Task: estimate the DFT (PBEsol) result for the (110) face of HfMn2Nb [Fm-3m] (8.7 Å film).
Answer: surface energy 2.61 J/m²

Q: What does MS1 give for a neutral Ga-on-Li antisite (site 2 of 2) in AlGa2Li3O6 [C2/m] (36-atom cell, from the pure elements) (remark: doubtful: the cell isn't fully relaxed)?
A: The formation energy is 6.10 eV.

Task: estimate the vdW-DF-C09 result for H3NNaO3P [P63].
Answer: calculated widest gap near the Fermi level 5.330 eV and calculated gap between filled and empty levels 5.330 eV

Task: estimate the HSE06 hybrid DFT result for a Si substitutional on Ti in B2 RuTi (1 in 16).
Answer: density of states within about 0.4 eV of the Fermi level 0.125 states/eV per atom

Q: What does DFT-LDA give for BaAlGaSe4 [Ama2] (remark: doubtful: it includes the strain energy of another functional's geometry)?
A: The energy of mixing from BaGa2Se4 and BaAl2Se4 in the Cccm structure is 1.510 meV/atom.

Q: What does OFR2 give for Zr3Ti3V4Si6 [Amm2]?
A: The density of states within about 0.4 eV of the Fermi level is 0.652 states/eV per atom.

Q: What does MACE-MPA-0+D3(BJ) (machine-learned potential) give for Rb2Ga2As2O [C2/m]?
A: The formation energy is -0.90 eV per atom.

Task: estimate the r2SCAN meta-GGA result for the (010) face of O3RuV [P-1] (12.7 Å film) (remark: doubtful).
Answer: surface energy 1.71 J/m²

Task: estimate the r2SCAN meta-GGA result for the (110) face of Co2Fe2Ni [I4mm] (3.5 Å film).
Answer: work function 4.43 eV

Q: What does SevenNet-l3i5 (machine-learned potential) give for YLuTa2O8 [C2]?
A: The formation energy is -3.26 eV per atom.

Q: What does HSEsol give for the (10-11) face of Ni2Pd2Zn3 [R-3m] (7.0 Å film)?
A: The calculated band gap is 0.00 eV.

Q: What does HSE06 hybrid DFT give for Ba2Se3 [I41md]?
A: The calculated widest gap near the Fermi level is 1.645 eV and the calculated gap between filled and empty levels is 1.645 eV.